{"formula": "Cd2HgSe2Te", "sg": "Cm", "xc": "PET-OMat-S (machine-learned potential)", "volume per atom [Å³/atom]": 32}
{"formula": "CdCu2GeS2Te2", "sg": "P1, #1", "xc": "PBEsol+D3(BJ)", "volume per atom [Å³/atom]": 23}
{"formula": "Pt2CoPdNi4Si4", "sg": "I4mm", "xc": "hybrid DFT (HSE06)", "volume per atom [Å³/atom]": 12}
{"formula": "BiCaCu", "sg": "Pnma, #62", "xc": "SevenNet-0 (machine-learned potential)", "volume per atom [Å³/atom]": 24}
{"formula": "As2BaCrCu", "sg": "I-4m2, #119", "xc": "DFT (PBEsol)", "volume per atom [Å³/atom]": 21}
{"formula": "Ba2CaO6Ru", "sg": "Fm-3m, #225", "xc": "DFT (LDA)", "remark": "not the ground state; doubtful", "volume per atom [Å³/atom]": 14}
{"formula": "α-Rb2Te", "xc": "PET-OMAD-S+D3(BJ) (machine-learned potential)", "volume per atom [Å³/atom]": 41}
{"formula": "MnRu2As", "sg": "Fm-3m", "xc": "MACE-MPA-0 (machine-learned potential)", "volume per atom [Å³/atom]": 14}